ferroelectric orthorhombic hafnium dioxide, N-on-O substitution, charge +2, at a 3-fold site of O, C1 symmetry, atom: the defect's N, with 1 O and 2 Hf as neighbours; r²SCAN; on-site force constant (stiffest axis, with all other atoms held): 29.8 eV/Å²; on-site force constant (middle axis, with all other atoms held): 22.8 eV/Å²; on-site force constant (softest axis, with all other atoms held): 6.06 eV/Å²
zinc-blende gallium(III) arsenide [F4̄3m], complex of a Si-on-As substitution and an O-on-As substitution, charge 0, Cs symmetry, atom: the defect's O, with 3 Ga as neighbours; r²SCAN; on-site force constant (stiffest axis, with all other atoms held): 8.44 eV/Å²; on-site force constant (middle axis, with all other atoms held): 8.27 eV/Å²; on-site force constant (softest axis, with all other atoms held): 3.71 eV/Å²
ZB indium(III) phosphide, complex of a H interstitial and a P antisite on the In site, charge +1, C3v symmetry, atom: the defect's P, with 3 P as neighbours; r²SCAN (remark: further local modes may be missing); on-site force constant (stiffest axis, with all other atoms held): 9.74 eV/Å²; on-site force constant (middle axis, with all other atoms held): 9.73 eV/Å²; on-site force constant (softest axis, with all other atoms held): 8.36 eV/Å²
4H-SiC [P63mc], C on Si's site next to C on Si's site, 4H polytype, charge +1, C1 symmetry, atom: the defect's C with the longer distance to its nearest C, with 4 C as neighbours; r²SCAN; on-site force constant (stiffest axis, with all other atoms held): 26.8 eV/Å²; on-site force constant (middle axis, with all other atoms held): 21.3 eV/Å²; on-site force constant (softest axis, with all other atoms held): 17.8 eV/Å²